Computed values

According to PBEsol, the (100) surface of Pb5SSe3Te in I4mm (6.5 Å film) has an electron affinity of 4.1 eV.
According to PBEsol, a neutral Pt-on-Mo antisite (PtMo) in Mo-Pt compound MoPt<sub>3</sub> in P4/mmm, tetragonal (Mo-rich environment, 36 atoms per supercell) (remark: doubtful) has a formation energy of 1.1 eV.
According to HSE06, the (001) surface of LaAgZn2 in Pnma (10.2 Å film) has a density of states N(E) averaged over approximately E<sub>F</sub> ± 0.2 eV of 0.581 states/eV per atom.
At the r2SCAN level, the Ti-Co-Cu-Al compound TiCoCuAl in F-43m, cubic shows a density of states N(E) averaged over approximately E<sub>F</sub> ± 0.4 eV of 0.725 states/eV per atom.
According to SevenNet-0 (machine-learned potential), the vanadium ruthenium oxide VRuO<sub>3</sub> in P-1, triclinic has a V/N of 11 Å^3/atom.
According to PBEsol, the Y-Ru-Sn compound YRuSn<sub>3</sub> in I4mm, tetragonal has a lowest Γ-point phonon frequency excluding acoustic modes (imaginary reported as negative) of 61.93 cm⁻¹.
According to HSE12, the (010) surface of BeZnTe2 in Pna21 (16.5 Å film) has a calculated smallest valence-to-conduction band gap at the same k-point of 3.353 eV.
At the r2SCAN level, the Nb-Au-Al compound NbAuAl in P6<sub>3</sub>/mmc, hexagonal shows a unit-cell parameter a of 4.434 Å, a c-axis lattice parameter of 5.877 Å, a mass density of 10.52 g/cc, an avg. NN distance r<sub>NN</sub> of 2.686 Å and a shortest interatomic distance d<sub>min</sub> of 2.560 Å.
According to DD-RSH-CAM, Ca4OCl6 in P63mc has a calculated largest E<sub>g</sub> near the Fermi energy of 8.531 eV and a calculated E<sub>LUMO</sub> − E<sub>HOMO</sub> of 8.531 eV.
According to HSE06, W at the Ti position (WTi) in Mg-Ti-Pt compound MgTiPt<sub>6</sub> in P4/mmm, tetragonal (site fraction 1/4) has an energy of substitution of 2.5 eV.
According to HSE06, a neutral Ga-site vacancy (VGa) (next to 8 Ga and 4 Hf) in Hf-Mo-Ga compound Hf<sub>2</sub>MoGa<sub>5</sub> in I4/mmm, tetragonal (simulation box of 32 atoms) has a density of states N(E) averaged over approximately E<sub>F</sub> ± 0.4 eV of 0.378 states/eV per atom.
According to LDA, La at the Y position (LaY) (3-fold site) in Y<sub>2</sub>PTe in R3m, rhombohedral (site fraction 1/14) (remark: doubtful: it includes the strain energy of another functional's geometry) has an energy of substitution of 0.3 eV.
At the PBEsol level, the (010) facet of barium vanadium tin fluoride BaVSn<sub>2</sub>F<sub>8</sub> in P-1, triclinic (11.0 Å thin film) shows a calculated bandgap of 0.3 eV.
According to HSE06, the Mg-Ag-Sn compound Mg<sub>4</sub>Ag<sub>5</sub>Sn in P4/mmm, tetragonal has a density of states N(E) averaged over approximately E<sub>F</sub> ± 0.2 eV of 0.247 states/eV per atom.
At the r2SCAN level, a neutral Cr-site vacancy (VCr) (site 1 of 2) in barium strontium chromium oxide Ba<sub>2</sub>SrCr<sub>2</sub>O<sub>8</sub> in R3m, rhombohedral (simulation box of 26 atoms) (remark: doubtful) shows a DOS spin polarization near E<sub>F</sub> of 46.04 % and a net spin magnetisation per cell of 5.609 μB.
At the r2SCAN level, a neutral Zn-on-Ag antisite (ZnAg) in Ag-Zn-In compound Ag<sub>3</sub>Zn<sub>3</sub>In in P6<sub>3</sub>/m, hexagonal (28-atom host supercell, chemical potentials taken from the elemental phases) shows a formation energy of 0.2 eV.
At the v2-sregTM level, the (110) facet of Mg-Rh compound Mg<sub>2</sub>Rh in I4/mmm, tetragonal (6.7 Å thin film) shows a workfunction of 4.1 eV.
At the PBEsol level, the (10-10) surface of HfAgZn in P-62m (20.1 Å film) shows a workfunction of 4.2 eV.
At the SevenNet-0 (machine-learned potential) level, the (10-10) facet of manganese copper germanide Mn<sub>3</sub>Cu<sub>4</sub>Ge<sub>2</sub> in P-62m, hexagonal (12.0 Å thin film) shows a surface energy per unit area of 1.0 J m⁻².
At the r2SCAN level, In<sub>4</sub>Al<sub>5</sub>Ga<sub>3</sub>P<sub>6</sub>As<sub>6</sub> in P1, triclinic shows a mass density of 4.276 g/cc, an avg. NN distance r<sub>NN</sub> of 2.437 Å, a unit-cell parameter a of 7.753 Å, a unit cell dimension b of 7.754 Å, a c-axis lattice parameter of 10.68 Å and an avg. distance from Ga to its 4 NNs of 2.440 Å.
At the r2SCAN+D3(BJ) level, the (11-20) surface of FrKCl2 in R-3m (9.3 Å film) shows an E<sub>vac</sub> − E<sub>VBM</sub> of 5.8 eV.
According to HSE06, a neutral Co-site vacancy (VCo) in Ti-Co-Al compound TiCoAl<sub>2</sub> in P4/mmm, tetragonal (simulation box of 32 atoms) has a density of states N(E) averaged over approximately E<sub>F</sub> ± 0.4 eV of 0.419 states/eV per atom.
According to PET-OMat-S (machine-learned potential), the Ir-Rh compound Ir<sub>2</sub>Rh<sub>7</sub> in P-31m, trigonal has a ΔE<sub>f</sub> of 0.0 eV per atom.
At the HSE06 level, the (010) facet of yttrium tungsten nitride YWN<sub>3</sub> in Ama2, orthorhombic (7.2 Å thin film) shows an avg. NN distance r<sub>NN</sub> of 1.948 Å, an extent of the slab's atomic coordinates along the surface normal of 5.560 Å and a shortest interatomic distance d<sub>min</sub> of 1.799 Å.